Calculated properties

compound	space group	system	method	remark	result
clean β-Ga2O3(010) surface	-	surface Ga atom (bonded to 4 O; 0.4 Å below the surface's top heavy atom; one of 4 alike)	r2SCAN on r2SCAN+rVV10 geometries	the surface is metastable, as it has a lower form	Bader charge on Ga in the ground state 1.87 e; Bader charge on Ga in the core-hole state, including the charge of the hole 2.24 e
a Ge dangling bond (backed by two Ge and one O) with added OH near the interface of HfO2 on Ge(001)	-	0.3 Å into the Ge from interface 2, the lower (001) face of Ge against HfO2	HSE06	one site in one model; shallow levels aren't counted; a lower structure may be missing; the passivant also bonds to other atoms; includes a wider rearrangement of the stack	stable charge state throughout the Ge band gap 0.00 e
zinc-blende ZnSe	F-43m	Sn on Se's site, in the growth that favours it most, with chemical potentials relative to the elements of 0 eV for Sn and -1.7 eV for Se	r2SCAN with HSE06 band edges	an unsure finite-size correction; not checked against measurements	formation energy in the +4 charge state with the Fermi level at the valence band maximum 0.48 eV; formation energy in the +3 charge state with the Fermi level at the valence band maximum 0.79 eV
clean α-Al2O3(0001)	-	surface Al atom (bonded to 5 O; 0.7 Å below the adsorbate-free surface's top heavy atom) beside reacted SiH2 (split into Si (on O) and 2 × H (on Al)), surface coverage 0.73 nm⁻²	r2SCAN+rVV10	other products may be lower	shortest Al-O bond distance 1.71 Å; longest Al-O bond distance 2.13 Å
α-cristobalite SiO2(101) at a single-silanol coverage of 4.9 groups/nm²	-	etch step (*O)TiF3 + HF(g) + H2O(g) → *OH + H2O(g) + TiF4(g) (HF breaking the last Ti-O back bond, with H2O as the proton's relay; once the site has reacted with 2 HF; Ti in place of the reacting Si atom; the site also has a dative bond to *OH), simulation cell of 1.63 nm²	r2SCAN+rVV10	-	r(O–H) (newly formed bond, product) 0.97 Å
3C-SiC	F-43m	Mg interstitial, 1E20 defects/cc, defect charge +2, free-carrier scattering off	r2SCAN + T-matrix and Boltzmann transport	this method missed its lab check on dopants that give free carriers; the defect's scattering is probably a little low	mean defect-induced phonon scattering rate at 2 THz 0.15 ns⁻¹; mean defect-induced phonon scattering rate at 3 THz 0.86 ns⁻¹; mean defect-induced phonon scattering rate at 4 THz 3.2 ns⁻¹; mean defect-induced phonon scattering rate at 6 THz 25 ns⁻¹; mean defect-induced phonon scattering rate at 8 THz 120 ns⁻¹; mean defect-induced phonon scattering rate at 12 THz 220 ns⁻¹
InGaZnO4 (amorphous, low density, 5.53 g/cm³)	-	Zn atom (bonded to 4 O; 3.14 Å from the defect) at an O vacancy (charge 0; the missing O was bonded to 1 Ga and 2 Zn; nearest metals Ga at 1.4 Å, Zn at 1.8 Å, Ga at 2.9 Å, Zn at 3.1 Å and Ga at 3.8 Å)	HSE06 on r2SCAN geometries	such values missed their lab check; a learned potential made the glass	⁶⁷Zn NQCC (C_Q) 35.2 MHz
HfSiO4 with an amorphous structure	-	reaction Si-O + H2 → Si-H + H-O of one molecule with one Si-O bond, for a representative 1.65 Å bond between the Si under attack (bound to 4 O) and the leaving-group O (bound to 1 Si and 2 Hf, at 95° and 127° to the bond)	r2SCAN+rVV10	a learned potential made the glass; other bonds change too	ZPE correction to the reaction energy (from the gas-phase molecule and pristine glass) 0.28 eV